DFT results

Task: estimate the r2SCAN meta-GGA result for monoclinic intermetallic YMg9Zn3 [C2/m, #12].
Answer: reflectivity (450 nm) 76 %, reflectivity (550 nm) 77 %, reflectivity (633 nm) 77 % and reflectivity (650 nm) 77 %

Task: estimate the r2SCAN meta-GGA result for rhombohedral intermetallic AgAu4Zn10 [R-3m, #166].
Answer: reflectivity (450 nm) 64 %, reflectivity (550 nm) 78 %, reflectivity (633 nm) 78 % and reflectivity (650 nm) 80 %

Q: What does r²SCAN+rVV10 give for orthorhombic intermetallic Ca3Au2Bi2 [Cmmm, #65]?
A: The reflectivity (450 nm) is 40 %, the reflectivity (550 nm) is 52 %, the reflectivity (633 nm) is 56 % and the reflectivity (650 nm) is 56 %.

Task: estimate the r²SCAN+rVV10 result for tetragonal intermetallic Ca4Pt3Bi8 [P-4m2, #115].
Answer: reflectivity (450 nm) 46 %, reflectivity (550 nm) 66 %, reflectivity (633 nm) 73 % and reflectivity (650 nm) 74 %

Task: estimate the r2SCAN meta-GGA result for orthorhombic intermetallic Rh6Zn5In [Immm, #71].
Answer: reflectivity (450 nm) 51 %, reflectivity (550 nm) 51 %, reflectivity (633 nm) 47 % and reflectivity (650 nm) 48 %

Q: What does r2SCAN meta-GGA give for monoclinic lanthanum gallium nitride (La6Ga2N) [C2/m, #12]?
A: The reflectivity (450 nm) is 56 %, the reflectivity (550 nm) is 56 %, the reflectivity (633 nm) is 56 % and the reflectivity (650 nm) is 57 %.

Task: estimate the r2SCAN meta-GGA result for Mg2PdPt [Cmmm].
Answer: reflectivity (450 nm) 60 %, reflectivity (550 nm) 61 %, reflectivity (633 nm) 67 % and reflectivity (650 nm) 68 %

Task: estimate the r2SCAN meta-GGA result for tetragonal lanthanum ruthenium zinc carbide (LaRu2Zn2C) [P4/mmm, #123].
Answer: reflectivity (450 nm) 47 %, reflectivity (550 nm) 49 %, reflectivity (633 nm) 50 % and reflectivity (650 nm) 51 %

Task: estimate the r2SCAN meta-GGA result for Pt3GeBi2 [Cmcm].
Answer: reflectivity (450 nm) 57 %, reflectivity (550 nm) 63 %, reflectivity (633 nm) 68 % and reflectivity (650 nm) 69 %

Task: estimate the r2SCAN meta-GGA result for rhombohedral Ti2N (dititanium nitride) [R-3m, #166].
Answer: reflectivity (450 nm) 48 %, reflectivity (550 nm) 50 %, reflectivity (633 nm) 51 % and reflectivity (650 nm) 52 %

Q: What does r2SCAN meta-GGA give for monoclinic titanium molybdenum silicide (Ti8MoSi2) [C2/m, #12]?
A: The reflectivity (450 nm) is 52 %, the reflectivity (550 nm) is 53 %, the reflectivity (633 nm) is 55 % and the reflectivity (650 nm) is 55 %.

Task: estimate the r2SCAN meta-GGA result for BaCu4Al2 [I4/mcm].
Answer: reflectivity (450 nm) 48 %, reflectivity (550 nm) 48 %, reflectivity (633 nm) 49 % and reflectivity (650 nm) 50 %